1. Sr₃AsP (C2/c, monoclinic): r²SCAN+rVV10 shifted to the HSE06 gap refractive index at 589 nm (at 45° from a) 3.07, refractive index at 589 nm (at 39° from c) 3.23, refractive index at 589 nm (along b) 3.32
2. FeBaSi₄O₁₀ (P4/nmm, tetragonal): r²SCAN+U electrons per atom (filled shells, O 2p) 5.2, band centre from the valence band top (filled shells, O 2p) -4.50 eV
3. Al₂Pd₃La₂ (Cmcm, orthorhombic): r2SCAN states at the Fermi level 0.52 per eV per atom
4. LaCuSi (I41md): r2SCAN mean Bader basin volume (La) 22.4 Å³, mean Bader basin volume (Cu) 18.2 Å³, mean Bader basin volume (Si) 23.5 Å³
5. Ga₂Au₅Ba (Immm, orthorhombic): r2SCAN width of hyperbolic range 0.00 eV, mean interband ε2 from 800 to 2500 nm 37
6. VMgP₂O₇ (P2₁/c, monoclinic): r²SCAN+U elastic constant (C11) 233 GPa, elastic constant (C12) 101 GPa, elastic constant (C13) 75.7 GPa, elastic constant (C22) 211 GPa, elastic constant (C23) 69.8 GPa, elastic constant (C33) 196 GPa
7. Al₆AuPtLa₂ (P4mm, tetragonal): r2SCAN states at Fermi level with spin-orbit coupling 0.40 per eV per atom
8. C14H28Al4B2Br14N4 (P-1): r²SCAN+rVV10 nearest neighbours (H–C) 1.09 Å, nearest neighbours (H–B) 1.18 Å, nearest neighbours (N–C) 1.35 Å, nearest neighbours (Al–Br) 2.27 Å
9. Hf₃B₂Bi (P6₃/mmc, hexagonal): r2SCAN volume 17.6 Å³/atom
10. AuNbTi₂ (P4/mmm, tetragonal): r2SCAN colour CIELAB (L*) 79, colour CIELAB (a*) 2, colour CIELAB (b*) 4, colour CIELAB (C*) 4
11. VNbO₄ (C2/m, monoclinic): r²SCAN+U hole mass (at 9° from c) 7.4 m_e, hole mass (along b) 9.6 m_e, hole mass (at 9° from the normal to the bc plane) 22 m_e
12. Mg₂CaSrSi₂ (P3̄m1, trigonal): r2SCAN interband ε2 (3 eV) 13, interband ε2 (5 eV) 6.5